Calculated properties

compound & case & functional & remark & thermochemical threshold E$_{th}$(0 K) [eV] \\
\hline
appearance of Cl⁺ from gaseous PCl$_{4}$ under electron impact (co-products: PCl$_{3}$ + 2 e⁻) & - & r2SCAN-D4//ωB97X-D3(BJ) & not checked against measurements & 14.25 \\
gas-phase ion-pair formation e⁻ + Si(NMe2)3(OH) → Si(NMe2)2(OH)⁺ + NMe2⁻ + e⁻ & - & ωB97M-V//ωB97X-D3(BJ) & not checked against measurements & 9.17 \\
gas-phase ion-pair formation e⁻ + Rh(Me-amd)(CO)2 → Rh(CO)2⁺ + Me-amd⁻ + e⁻ & Me-amd: N,N'-dimethylacetamidinato & ωB97M-V//ωB97X-D3(BJ) & not checked against measurements; a ground state's spin is unsure & 9.77 \\
dissociative electron attachment to gas-phase SnHF$_{2}$ yielding H⁻ and SnF$_{2}$ & - & B2GP-PLYP-D3(BJ)//ωB97X-D3(BJ) & not checked against measurements & 0.17 \\
the gas-phase dissociative electron attachment e⁻ + TaCl4(O2CH) → TaCl4⁻ + O2CH & - & B2GP-PLYP-D3(BJ)//ωB97X-D3(BJ) & not checked against measurements; a ground state's spin is unsure & 2.78 \\
dissociative electron attachment to gas-phase NiOF yielding F⁻ and NiO & - & r2SCAN-D4//ωB97X-D3(BJ) & not checked against measurements; the double hybrid and the other functionals disagree & 1.43 \\
gas-phase dissociative ionization e⁻ + pyrazine → C4H3N2 (SMILES [c]1cnccn1) + H⁺ + 2 e⁻ & - & B2GP-PLYP-D3(BJ)//ωB97X-D3(BJ) & this method's mean absolute error is over its lab check's limit & 18.13 \\
dissociative electron attachment to gas-phase HfHCl yielding H⁻ and HfCl & - & ωB97M-V//ωB97X-D3(BJ) & not checked against measurements; spin-contaminated & 2.11 \\
gas-phase ion-pair formation e⁻ + ZnCl2(OMe2) → ZnCl(OMe2)⁺ + Cl⁻ + e⁻ & - & ωB97M-V//ωB97X-D3(BJ) & not checked against measurements & 7.35 \\
gas-phase dissociative ionization e⁻ + SnCl(NMe2)2 → SnCl(NMe2)⁺ + NMe2 + 2 e⁻ & - & B2GP-PLYP-D3(BJ)//ωB97X-D3(BJ) & not checked against measurements; a structure keeps a stray imaginary mode & 8.57 \\
gas-phase ion-pair formation e⁻ + Rh(MeCp) → Rh⁺ + MeCp⁻ + e⁻ & - & r2SCAN-D4//ωB97X-D3(BJ) & not checked against measurements; an atom's spin-orbit lowering may be too small & 9.22 \\
gas-phase ion-pair formation e⁻ + tBuNHNH2 → (CH3)3CNNH2⁺ + H⁻ + e⁻ & parent molecule: tert-butylhydrazine & r2SCAN-D4//ωB97X-D3(BJ) & not checked against measurements & 9.08 \\
electron-impact cracking of As(O)H gas to AsH⁺ + O + 2e⁻ & - & ωB97M-V//ωB97X-D3(BJ) & not checked against measurements & 13.99 \\
gas-phase dissociative electron attachment e⁻ + IrMe2 → IrMe + CH3⁻ & - & r2SCAN-D4//ωB97X-D3(BJ) & not checked against measurements & 2.73 \\
gas-phase ion-pair formation e⁻ + nPrSH → C2H5⁺ + CH2SH⁻ + e⁻ & parent molecule: 1-propanethiol & B2GP-PLYP-D3(BJ)//ωB97X-D3(BJ) & not checked against measurements & 11.02 \\
gas-phase dissociative electron attachment e⁻ + AlH2(hmds) → AlH2 + hmds⁻ & hmds: bis(trimethylsilyl)amido & ωB97M-V//ωB97X-D3(BJ) & not checked against measurements & 2.25 \\